α-quartz SiO2 (space group P3221), P on O's site, net spin 1 μB at charge +4 and 0 μB at charge +3, in a metastable form at charge +4 | HISS (remark: it has rearranged away from the named sites; one charge is never the lowest (negative U); an unsure charge correction; one vibration describes it poorly; such values missed their lab check) | Huang-Rhys parameter for charge state +4, from the relaxed geometry of charge state +3: 50 | effective phonon energy ħΩ in charge state +4, along the +4/+3 configuration coordinate: 44 meV | Huang-Rhys parameter for charge state +3, from the relaxed geometry of charge state +4: 78 | effective phonon energy ħΩ in charge state +3, along the +4/+3 configuration coordinate: 33 meV | PL FWHM (0 K, electron capture, initial charge +4): 0.48 eV
monoclinic HfO2 (space group P21/c), N on O's site, on the O site with 3 Hf neighbours at a mean 2.08 Å, net spin 0 μB at charge +1 and 1 μB at charge 0 | DFT (r2SCAN) (remark: one charge is never the lowest (negative U); a lower electronic state was found; one vibration describes it poorly; such values missed their lab check) | Huang-Rhys parameter for charge state +1, from the relaxed geometry of charge state 0: 23 | effective phonon energy ħΩ in charge state +1, along the +1/0 configuration coordinate: 61 meV | effective phonon energy ħΩ in charge state 0, along the +1/0 configuration coordinate: 35 meV
elemental silicon, substitutional Pd neighboring a H interstitial (Pd_Si–Hᵢ), overall spin moment 1 μB when the defect charge is 0, 0 μB when it is -1 | HISS (remark: the spin is unsure; a lower electronic state was found; one vibration describes it poorly; such values missed their lab check) | Huang-Rhys parameter for charge state 0, from the relaxed geometry of charge state -1: 7.8 | effective phonon energy ħΩ in charge state 0, along the 0/-1 configuration coordinate: 30 meV | Huang-Rhys parameter for charge state -1, from the relaxed geometry of charge state 0: 7.9 | effective phonon energy ħΩ in charge state -1, along the 0/-1 configuration coordinate: 24 meV | PL FWHM (0 K, electron capture, initial charge 0): 0.07 eV | PL FWHM (0 K, hole capture, initial charge -1): 0.03 eV
β-trisilicon tetranitride, N-on-Si antisite defect (NSi), net spin moment: 0 μB for charge -3, 1 μB for charge -4, metastable defect configuration for charge -3 | DD-r²SCAN (remark: a lower electronic state was found; one charge is never the lowest (negative U); the same atoms are lower as another defect; an unsure charge correction; one vibration describes it poorly; such values missed their lab check) | Huang-Rhys parameter for charge state -3, from the relaxed geometry of charge state -4: 22 | effective phonon energy ħΩ in charge state -3, along the -3/-4 configuration coordinate: 59 meV | effective phonon energy ħΩ in charge state -4, along the -3/-4 configuration coordinate: 55 meV | PL FWHM (0 K, hole capture, initial charge -4): 0.48 eV
4H-carborundum (space group No. 186), Rh interstitial (Rhᵢ), net spin moment: 2 μB for charge +1, 1 μB for charge 0, metastable defect configuration for charge 0 | DD-r²SCAN (remark: the spin is unsure; one vibration describes it poorly; such values missed their lab check) | Huang-Rhys parameter for charge state +1, from the relaxed geometry of charge state 0: 30 | effective phonon energy ħΩ in charge state +1, along the +1/0 configuration coordinate: 26 meV | Huang-Rhys parameter for charge state 0, from the relaxed geometry of charge state +1: 55 | effective phonon energy ħΩ in charge state 0, along the +1/0 configuration coordinate: 22 meV | PL FWHM (0 K, hole capture, initial charge 0): 0.26 eV
wurtzite AlN (space group P63mc), interstitial H, net spin 0 μB at charge +1 and 1 μB at charge 0, in a metastable form at charge +1 | hybrid DFT (HSE06) (remark: one charge is never the lowest (negative U); one vibration describes it poorly; from an extrapolated curve; such values missed their lab check) | Huang-Rhys parameter for charge state 0, from the relaxed geometry of charge state +1: 36
monoclinic indium gallium zinc oxide (space group No. 10), Hf on the In site neighboring an O vacancy defect (HfIn–VO), cation-ordered, In site with 6 O neighbours (mean 2.19 Å) and O site with 3 In + 1 Zn neighbours (mean 2.12 Å), moment 1 μB in charge state +2 and 0 μB in charge state +1, metastable configuration at charge +2 | DFT (r2SCAN) (remark: one charge is never the lowest (negative U); the pair isn't bound at some charges; one vibration describes it poorly; such values missed their lab check) | Huang-Rhys parameter for charge state +2, from the relaxed geometry of charge state +1: 53 | effective phonon energy ħΩ in charge state +2, along the +2/+1 configuration coordinate: 17 meV | effective phonon energy ħΩ in charge state +1, along the +2/+1 configuration coordinate: 18 meV
beta-gallium sesquioxide, O vacancy defect neighboring a H interstitial (Vac_O–Hᵢ), O site, CN = 3 (Ga), d_avg = 1.91 Å, M = 0 μB (q = +3), 1 μB (q = +2), metastable at q = +3 | HISS (remark: it has rearranged away from the named sites; one charge is never the lowest (negative U); the pair isn't bound at some charges; one vibration describes it poorly; from an extrapolated curve; such values missed their lab check) | Huang-Rhys parameter for charge state +2, from the relaxed geometry of charge state +3: 55